First-principles data

## LaLuSc2Te6 (Cmc21)
DFT-HSE06 results
strongest IR-active phonon frequency from the HSE06 hybrid functional: 185 cm-1
maximum IR mode intensity calculated with HSE06: 743 km/mol per formula unit
summed intensity of all IR-active modes per unit volume with the HSE06 hybrid functional: 10.34 km/mol per Å³
relative contribution of the most intense peak to the total infrared intensity at the HSE06 level: 21 %
highest Γ-point phonon frequency without LO–TO splitting (HSE06): 249 cm-1

## BaLa$_2$Se$_4$ (barium lanthanum selenide) (I$\bar{4}$2d, no. 122)
DFT-HSE06 results
remark: with a line 96% as strong at 149 cm⁻¹
strongest IR-active phonon frequency from the HSE06 hybrid functional: 123 cm-1

## Bi$_4$MnS$_7$ (bismuth manganese sulfide) (P$\bar{3}$m1, no. 164)
HSE06+D3 results
strongest IR-active phonon frequency from the HSE06 hybrid functional: 132 cm-1
maximum IR mode intensity calculated with HSE06: 5738 km/mol per formula unit
summed intensity of all IR-active modes per unit volume with the HSE06 hybrid functional: 33.32 km/mol per Å³
relative contribution of the most intense peak to the total infrared intensity at the HSE06 level: 61 %
highest Γ-point phonon frequency without LO–TO splitting (HSE06): 292 cm-1

## LuScO$_3$ (lutetium scandium oxide) (R$\bar{3}$, no. 148)
HSE06+D3 results
remark: with a line 84% as strong at 415 cm⁻¹
strongest IR-active phonon frequency from the HSE06 hybrid functional: 324 cm-1